Calculated properties

With PBEsol, we obtain for a sheet of Sc2BiSbTe6 (remark: doubtful) an electron affinity of 4.58 eV.
With HSE06, we obtain for a (100)-oriented KNa2VO4 surface in I-42m, no. 121 (d_slab = 14.3 Å) an electron affinity of 2.04 eV.
Calculations on a sheet of AuHS in Aem2, no. 39 (3L) with HSE06+D3 yield an electron affinity of 2.43 eV.
With r²SCAN+D3(BJ), we obtain for a sheet of N2S3Cl2 in P2_1, no. 4 (2L) (remark: doubtful) an electron affinity of 4.60 eV.
With HISS, we obtain for iodine replacing astatine (I_At) (2-fold site) in a sheet of LaAt3 (1 of 24 replaced) an electron affinity of 3.44 eV.
With r²SCAN, we obtain for a (010)-oriented MgZn2S3 surface in Imm2, no. 44 (d_slab = 11.6 Å) an electron affinity of 3.50 eV.
With HSE06+D3(BJ), we obtain for a sheet of Ga2SeS in Pm (1 layer) an electron affinity of 3.41 eV.
In experiments on CuGaSe2 (I-42d), the electron affinity is 4 eV. Calculations on a (110)-oriented chalcopyrite CuGaSe2 surface in I-42d, no. 122 (d_slab = 5.9 Å) with PBEsol+D3 yield an electron affinity of 4.66 eV.
Calculations on tellurium replacing sulfur (Te_S) (next to 2 Hf and 1 Zr) in a sheet of Hf3ZrS8 (1 of 24 replaced) with PBEsol yield an electron affinity of 5.26 eV.
Calculations on the (100) surface of Cs2VF4 in I4/mmm (8.5 Å film) with PBEsol (remark: not the ground state) yield an electron affinity of 0.45 eV.
With PBEsol, we obtain for a (010)-oriented ScInZnSe3 surface in P2_1/m, no. 11 (d_slab = 7.7 Å) an electron affinity of 3.70 eV.
Calculations on a (11-20)-oriented Pb2TaRuO6 surface in R-3, no. 148 (d_slab = 11.3 Å) with r²SCAN yield an electron affinity of 4.48 eV.
Calculations on a (100)-oriented BaCaCdPAs surface in Cmc2_1, no. 36 (d_slab = 6.5 Å) with r²SCAN yield an electron affinity of 2.97 eV.
With N12, we obtain for a sheet of ZrS2 in R-3m, no. 166 (2L) an electron affinity of 5.18 eV.
Calculations on a (11-20)-oriented SrNiTeO6 surface in P312, no. 149 (d_slab = 10.0 Å) with SCAN+rVV10 (remark: doubtful: the cells may be in different spin or electronic states, so their differences needn't come from the stated change) yield an electron affinity of 5.84 eV.
Calculations on a (100)-oriented Ga2AlNP2 surface in I-4m2, no. 119 (d_slab = 5.5 Å) with r²SCAN+D3(BJ) yield an electron affinity of 4.64 eV.